LC-ωPBE-D3(BJ)/SMD//B3LYP-D4 gives the aqueous oxidation of the Si-Si bond of SiH3-SiH3 (a cluster model of silicon) by Cl2 (3 further explicit waters, etchant at 1 mol/L, one-step oxidation) (remark: this method missed its lab check) a ΔG_RC relative to isolated reactants (T = 25 °C) of 27.1 kJ/mol, a Gibbs energy of the transition state relative to the separated reactants (Si-O forms, Si-Cl forms, Si-Si breaks, Cl-Cl breaks and 2 H transfers, 25 °C) of 109.9 kJ/mol and a relative Gibbs energy of the post-reaction complex (25 °C, separated reactants as zero) of -362.0 kJ/mol.
ωB97M-V/C-PCM//B3LYP-D4 predicts that Si–O bond cleavage in Si(OSiH3)2F-OSiH3 (SiO2 cluster model) by acetic acid in aqueous solution (1 M etchant, 3 more waters treated explicitly, associative channel) (remark: this method missed its lab check) has a ΔG_RC relative to isolated reactants (T = 25 °C) of 33.7 kJ/mol, a Gibbs free energy of the first transition state (Si-O bond formation) relative to the separated reactants at 25 °C of 65.6 kJ/mol, a free energy ΔG of the reaction intermediate referenced to infinitely separated reactants (adduct, 25 °C) of 62.2 kJ/mol, a free energy of the second transition state (Si–O bond breaking and hydrogen transfer) with respect to the isolated reactants at 25 °C of 80.7 kJ/mol and a relative Gibbs energy of the post-reaction complex (25 °C, separated reactants as zero) of 72.6 kJ/mol.
PBE0-D3(BJ)/SMD//B3LYP-D4 gives the aqueous cleavage of the Si-B bond of SiF3-BH3⁻ (a cluster model of boron-doped silicon) by OH⁻ (3 further explicit waters, etchant at 1 mol/L, associative path) (remark: this method missed its lab check; continuum solvation is poor at so high a charge) a ΔG_RC relative to isolated reactants (T = 25 °C) of 40.5 kJ/mol, a Gibbs free energy of the first transition state (Si-O bond formation) relative to the separated reactants at 25 °C of 70.6 kJ/mol, a G_rel of the 1st intermediate (adduct, T = 25 °C, referenced to separated reactants) of 34.2 kJ/mol, a G(TS2) − G(separated reactants) for H transfer at 25 °C of 112.7 kJ/mol, a ΔG(separated reactants → adduct Int2) at 25 °C of 24.9 kJ/mol and a ΔG‡ for H transfer via TS3 measured from the separated reactants at 25 °C of 23.9 kJ/mol.
ωB97M-V/SMD//B3LYP-D4 gives Si-Si bond cleavage in SiF3-SiH(SiH3)2 (a cluster model of silicon) by HF2⁻ in aqueous solution (1 M etchant, 3 more waters treated explicitly, associative channel) (remark: this method missed its lab check) a ΔG_RC relative to isolated reactants (T = 25 °C) of 20.5 kJ/mol, a G_rel of the 1st intermediate (adduct, T = 25 °C, referenced to separated reactants) of -23.7 kJ/mol, a ΔG_TS2 (Si-F bond forming + H transfer, T = 25 °C, relative to the free reactants) of 0.6 kJ/mol, a ΔG(separated reactants → adduct Int2) at 25 °C of -15.4 kJ/mol, a Gibbs energy of the third transition state relative to the separated reactants (Si-Si breaks and 2 H transfers, 25 °C) of 20.8 kJ/mol and a relative Gibbs energy of the post-reaction complex (25 °C, separated reactants as zero) of -147.4 kJ/mol.
ωB97M-V/C-PCM//B3LYP-D4 predicts that the aqueous cleavage of the Ti-N bond of TiF3-NHTi(OH)3 (a cluster model of the oxidised surface of a nitride of Ti) by HCl (3 further explicit waters, etchant at 1 mol/L, its parts already together, a path on which the metal first binds the new group) (remark: this method missed its lab check; includes the metal's uptake of water; the metal may hold too few waters; forms with a further bridge, which can be much lower, were left out) has a ΔG_RC relative to isolated reactants (T = 25 °C) of -105.3 kJ/mol, a Gibbs free energy of the first transition state (Ti-Cl bond formation) relative to the separated reactants at 25 °C of -78.9 kJ/mol, a ΔG(separated reactants → intermediate) at 25 °C, with the bond still intact and a new ligand other than water on the metal of -105.1 kJ/mol, a ΔG(isolated reactants → transition state 2) for cleavage of the Ti–N bond at 25 °C of -69.7 kJ/mol and a relative Gibbs energy of the post-reaction complex (25 °C, separated reactants as zero) of -162.3 kJ/mol.
DLPNO-CCSD(T)/CBS//B3LYP-D4 plus ωB97M-V/SMD solvation predicts that aqueous-phase rupture of the Ti–N linkage in TiF3-NH2, a molecular model of surface-oxidised titanium nitride, by water alone (+3 explicit H2O, pure H2O, hydrolysis) (remark: this method missed its lab check; includes the metal's uptake of water; the metal may hold too few waters) has a ΔG_RC relative to isolated reactants (T = 25 °C) of -109.0 kJ/mol, an activation free energy ΔG‡ for breaking the Ti-N bond at 25 °C (referenced to infinitely separated reactants) of -57.2 kJ/mol and a relative Gibbs energy of the post-reaction complex (25 °C, separated reactants as zero) of -123.1 kJ/mol.
PBE0-D3(BJ)/SMD//B3LYP-D4 predicts that the aqueous cleavage of the Si-Ge bond of Si(GeH3)(SiH3)(OH)-GeH3 (a cluster model of SiGe) by water (3 further explicit waters, in pure water, direct path with no adduct) (remark: this method missed its lab check) has a ΔG_RC relative to isolated reactants (T = 25 °C) of 8.5 kJ/mol, a Gibbs energy of the first transition state relative to the separated reactants (Si-O forms, Si-Ge breaks and 2 H transfers, 25 °C) of 83.7 kJ/mol, a Gibbs energy with respect to the infinitely separated reactants of the intermediate with the bond cleaved and a new group attached to the centre at 25 °C of 71.3 kJ/mol, a ΔG(TS2, 2 H transfers) vs. separated reactants at 25 °C of 70.4 kJ/mol and a relative Gibbs energy of the post-reaction complex (25 °C, separated reactants as zero) of -45.3 kJ/mol.
PBE0-D3(BJ)/SMD//B3LYP-D4 gives Si-N bond breaking by aqueous NH4⁺/HF2⁻ etchant in the Si nitride model cluster Si(OH)3-NHSi(OH)3 (associative route in 1 M pre-associated etchant with 3 extra explicit solvent waters) (remark: this method missed its lab check) a ΔG_RC relative to isolated reactants (T = 25 °C) of -1.6 kJ/mol, a Gibbs free energy of the first transition state (Si-F bond formation) relative to the separated reactants at 25 °C of 46.4 kJ/mol, a G_rel of the 1st intermediate (adduct, T = 25 °C, referenced to separated reactants) of 24.5 kJ/mol, a G(TS2) − G(separated reactants) for H transfer at 25 °C of 33.8 kJ/mol, a ΔG(separated reactants → adduct Int2) at 25 °C of -10.6 kJ/mol and a Gibbs free energy of TS3 (Si-N bond cleavage) relative to the separated reactants at 25 °C of -1.9 kJ/mol.
PBE0-D3(BJ)/SMD//B3LYP-D4 gives aqueous H2O2 oxidation of the Si–H bond of SiH2(NH2)–H as a molecular model of hydrogen-rich nitride or polysilazane (with 3 extra water molecules treated explicitly, 1 mol L⁻¹ etchant, oxidation via a multistep mechanism) (remark: this method missed its lab check) a ΔG_RC relative to isolated reactants (T = 25 °C) of 11.3 kJ/mol, a free energy ΔG of the reaction intermediate referenced to infinitely separated reactants (adduct, 25 °C) of -23.6 kJ/mol, a Gibbs free energy change from the free reactants to the second transition state (H–O bond forms as the Si–H and O–O bonds break) at 25 °C of 53.8 kJ/mol and a relative Gibbs energy of the post-reaction complex (25 °C, separated reactants as zero) of -443.8 kJ/mol.
r²SCAN-D4/SMD//B3LYP-D4 gives Ge–Ge bond scission in the Ge model cluster Ge(GeH3)(OH)2–GeH3 by F⁻(aq) (1 M etchant, 2 more waters treated explicitly, associative channel) (remark: this method missed its lab check) a ΔG_RC relative to isolated reactants (T = 25 °C) of 5.4 kJ/mol, a Gibbs free energy of the first transition state (Ge-F bond formation) relative to the separated reactants at 25 °C of 32.4 kJ/mol, a G_rel of the 1st intermediate (adduct, T = 25 °C, referenced to separated reactants) of 27.4 kJ/mol, a G(TS2) − G(separated reactants) for the Ge–Ge bond-breaking step at 25 °C of 84.3 kJ/mol, a Gibbs free energy of the second intermediate (bond cleaved, new group on the central atom) relative to the separated reactants at 25 °C of 73.8 kJ/mol and a ΔG‡ for H transfer via TS3 measured from the separated reactants at 25 °C of 86.7 kJ/mol.
ωB97M-V/C-PCM//B3LYP-D4 gives Mo–N bond cleavage in MoO2(OH)-NHMoO2OH (a cluster model of an oxidized molybdenum nitride surface) by H3PO4 in aqueous solution (with 3 extra explicit water molecules and 1 M etchant, route where the new group first attaches to the metal) (remark: this method missed its lab check; includes the metal's uptake of water; the metal may hold too few waters; forms with a further bridge, which can be much lower, were left out) a ΔG_RC relative to isolated reactants (T = 25 °C) of -27.5 kJ/mol, a Gibbs free energy of the first transition state (Mo-O bond formation) relative to the separated reactants at 25 °C of -5.2 kJ/mol, a Gibbs energy change at 25 °C from the separated reactants to the first intermediate (bond uncleaved, metal bearing a new group other than water) of -22.9 kJ/mol, a ΔG(IM2) relative to isolated reactants (bond unbroken, new metal-bound group other than H₂O, T = 25 °C) of -69.4 kJ/mol and a relative Gibbs energy of the post-reaction complex (25 °C, separated reactants as zero) of -88.3 kJ/mol.
PBE0-D3(BJ)/SMD//B3LYP-D4 predicts that the aqueous cleavage of the Si-N bond of Si(OPO(OH)2)(OH)2-NHSiH3 (a cluster model of nitride in phosphoric acid) by two HF (associative route in 1 M pre-associated etchant with 3 extra explicit solvent waters) (remark: this method missed its lab check) has a ΔG_RC relative to isolated reactants (T = 25 °C) of -16.0 kJ/mol, a Gibbs free energy of the first transition state (Si-F bond formation) relative to the separated reactants at 25 °C of 25.6 kJ/mol, a G_rel of the 1st intermediate (adduct, T = 25 °C, referenced to separated reactants) of -4.7 kJ/mol, a G(TS2) − G(separated reactants) for H transfer at 25 °C of -0.2 kJ/mol, a ΔG(separated reactants → adduct Int2) at 25 °C of -45.7 kJ/mol and a Gibbs free energy of TS3 (Si-N bond cleavage) relative to the separated reactants at 25 °C of -22.7 kJ/mol.